DFT results

Ga3Al5N7P (space group P3m1, #156), [1-100], [0001] shear strain component = +2.25% by DFT-r2SCAN → average nearest-neighbour interatomic distance 1.935 Å, minimum first-shell distance around Ga 1.949 Å, maximum first-shell bond length around gallium 2.198 Å
La2RhIn4Pb2 (space group I4/mmm), on the lattice of La2RhIn4Ge2 by DFT-r2SCAN → elastic stiffness constant C33 189.1 GPa, elastic stiffness constant C44 22.29 GPa, polycrystalline Poisson's ratio ν (Hill average) 0.331, longitudinal sound velocity vl (polycrystalline) 4.048 km/s, speed of sound (shear waves, polycrystal) 2.035 km/s, Debye characteristic temperature from elastic data 234.3 K
Zr2Nb3CrN6 (space group P3m1, #156), NM calculation by WC → N(E) within ~0.4 eV of EF 0.487 states/eV per atom
Cr6SnSi (space group R-3, #148) by DFT-r2SCAN (remark: doubtful) → average nearest-neighbour interatomic distance 2.219 Å